First-principles data

compound  space group  system  theory  remark  work function Φ [eV]
Y3CuAl5 intermetallic  -  slab model of the (10-10) surface, roughly 12 angstroms thick, using the ordered phase's crystallographic axes  MS-PBEl  -  3.30
AgIn5 intermetallic  -  slab model of the (110) surface, approx. thickness 9 Å, Cd instead of the outermost In  PBEsol  -  4.13
GaGe2Sb  I-42d  (110) surface, 10.4 Å film  PBEsol  -  4.42
TaCrGe (tantalum chromium germanide)  -  slab model of the (10-10) surface, ~12 Å thick, indexed on the ordered crystal's axes, outermost Ta replaced by W  PBEsol  -  4.66
Zr2TaGe6 (zirconium tantalum germanide)  #21  (001) facet, d_slab = 6.9 Å  HSE06  -  3.82
TmHg  Pm-3m  (110) surface, 10.4 Å film  PBEsol  -  3.44
RhTeBr  -  neutral Te vacancy defect in a sheet, 36 atoms per supercell  r2SCAN  doubtful  5.75
Re3Ru intermetallic  #44  (100) facet, d_slab = 4.1 Å  r2SCAN  -  4.48
Mg2Y3Sc intermetallic  -  slab model of the (101) surface, film thickness ca. 14 Å, Miller indices {301} in the underlying tetragonal lattice, Li substitution at the outermost Mg positions  r2SCAN  -  3.09
Hf2ZrIrAu2Al3  Amm2  (010) surface, 11.6 Å film  PBEsol  -  3.79
monoclinic NiCo2Se4  C2/m  (001) surface, 10.5 Å film  TM  -  5.14
Mg7In2 intermetallic  #162  (11-20) facet, d_slab = 5.5 Å  PBEsol  doubtful: the cells may differ in a second way, such as a distortion that only some of them made, so their differences needn't come from the stated change  3.83
WIr2Al8 intermetallic  #71  (001) facet, d_slab = 16.5 Å  r2SCAN  -  4.79
LaCu2GaGe (lanthanum copper gallium germanide)  #129  (100) facet, d_slab = 4.2 Å  r2SCAN  -  3.90
SrIr2Si2  -  (100) film, about 8 Å thick (on the ordered crystal's own axes), with Ru for the outermost Ir  HSE06  -  3.58
ScTiSnN (scandium titanium tin nitride)  #186  (10-10) facet, d_slab = 13.7 Å  r2SCAN+SOC  -  3.49